Calculations on Sb incorporated on the Te sublattice (Sb<sub>Te</sub>) in ordered RbNa<sub>0.5</sub>Li<sub>0.5</sub>Te (P-4m2) (substituted fraction x = 1/8) with evGW0@r²SCAN yield a calculated gap between filled and empty levels of 1.624 eV.
With HSE, we obtain for ordered Mg<sub>0.5</sub>Cd<sub>0.5</sub>Se<sub>0.75</sub>Te<sub>0.25</sub>(11-20) (R3m) (10.8 Å thick layer) an ionization energy of 5.94 eV.
Calculations on Co3 Ir1 Ni1(11-20) (R3m) (7.7 Å thick layer) with DFT-LDA yield a net magnetic moment of 1.15 μB/atom.
Calculations on Rh substituting for Mg in zinc-blende MgSe (F-43m) (12.5% Rh) with HSE yield a lattice constant a of 5.940 Å, a mean distance from the doped site to its 4 nearest neighbours of 2.547 Å and a change in volume per atom of -0.684 %.
With PBEsol+DMFT, we obtain for Au6 Cr1 Pd2 (C2/m) (remark: not the ground state) a largest lasting moment of a d shell in the paramagnet of 4.440 μB and a largest instantaneous moment of a d shell of 4.509 μB.
With HSE, we obtain for Cr1 Ge1 Mn2 N1(100) (I4/mcm) (10.3 Å thick layer) (remark: doubtful) a work function of 3.34 eV.
Calculations on Ir2 Te3 (Pbcn) with GGA-PBEsol yield a formation energy of -0.15 eV/atom.
With r²SCAN, we obtain for Co1 Ni4 Pd1 (P3m1) (remark: doubtful: it includes the strain energy of another functional's geometry) a formation energy of 0.06 eV/atom.
With r²SCAN, we obtain for Ag incorporated on the Ge sublattice (Ag<sub>Ge</sub>) in Ge3 Y5 (P6<sub>3</sub>/mcm) (substituted fraction x = 1/12) a substitution energy of 2.37 eV.
Calculations on a neutral O interstitial defect (O<sub>i</sub>) in Al3 Cu1 Ru1 (I4mm) (25-atom simulation cell) with r²SCAN yield a largest shift of a host atom of 0.539 Å.
Calculations on Au1 Mg4 Sn1 (R-3m) with r²SCAN+rVV10 yield a density of states within about 0.4 eV of the Fermi level of 0.358 states/eV per atom.
Experimentally, Fe3Ga (Fm-3m) has an ordered moment of 2.18 μB (for Fe, 298 K, site D). With HSE, we obtain for L12 Fe3Ga (Pm-3m) a density of states within about 0.4 eV of the Fermi level of 0.537 states/eV per atom, a spin polarisation near the Fermi level of -53.99 % and a largest spin moment on one atom of 2.987 μB.